Computed values

Task: estimate the r²SCAN result for Li₂AgPaSe₄ [P2/m, monoclinic].
Answer: centre of gravity of the occupied Se 4p states with respect to the top of the valence band -2.85 eV

Task: estimate the r²SCAN result for Y₂MnAl₃ [R3̄m, rhombohedral].
Answer: main component Vzz of the EFG tensor at Y 3.76 ×10²¹ V/m², ηQ(Y) 0.00, main component Vzz of the EFG tensor at Mn -0.60 ×10²¹ V/m², ηQ(Mn) 0.00, absolute value of eQV_zz/h at the manganese nucleus 4.83 MHz and position of the highest-frequency peak in the manganese NQR spectrum 1.45 MHz

Q: What does r²SCAN give for TaNiIrZn [I-4m2]?
A: The number of 3d electrons per zinc atom in filled states is 9.9 and the normalized first moment of the occupied Zn 3d projected density of states about EF is -7.88 eV.

Task: estimate the r²SCAN result for Na₃H₂F [C2/c, monoclinic].
Answer: atomic volume 13 Å^3/atom

Task: estimate the r²SCAN+rVV10 result for C₁₃H₈N₄O [P1̄, triclinic].
Answer: nearest-neighbour H–N distance 1.01 Å, nearest-neighbour C–H distance 1.08 Å, nearest-neighbour C–N distance 1.15 Å, nearest-neighbour C–O distance 1.35 Å and shortest C–C distance 1.38 Å

Task: estimate the r²SCAN result for AuGeTe [Pca2₁, orthorhombic].
Answer: intensity reflection coefficient at 450 nm 55 %, intensity reflection coefficient at 550 nm 55 %, intensity reflection coefficient at 633 nm 59 % and intensity reflection coefficient at 650 nm 59 %

Task: estimate the r²SCAN result for BaAu₂Ga₂Sn [P3̄m1, trigonal].
Answer: heat of formation -0.4 eV/atom

Task: estimate the r²SCAN result for Ce₂CmO₆ [P3̄m1, trigonal].
Answer: calculated band gap including spin-orbit coupling 0.00 eV

Task: estimate the r²SCAN+rVV10 result for Tl₃Sc₃NpSe₈ [R3̄m, rhombohedral].
Answer: number of 6s electrons per thallium atom in filled states 1.9, centre of gravity of the occupied Tl 6s states with respect to the top of the valence band -4.89 eV, number of 6p electrons per thallium atom in filled states 0.9, number of 3d electrons per scandium atom in filled states 1.6, number of 6d electrons per neptunium atom in filled states 2.3 and number of 5f electrons per neptunium atom in filled states 3.9

Q: What does r²SCAN give for SrIrPdGe₂ [P4/nmm, tetragonal]?
A: The ρλ product along the least favorable axis is 29.2 ×10⁻¹⁶ Ω m².

Task: estimate the r²SCAN result for K2NaAg3(CN)6 [P-31m].
Answer: number of 2p electrons per nitrogen atom in filled states 3.6 and centre of gravity of the occupied N 2p states with respect to the top of the valence band -3.09 eV

Q: What does r²SCAN+rVV10 give for BaHgPaBr₆ [P3̄1c, trigonal]?
A: The atomic volume is 42 Å^3/atom.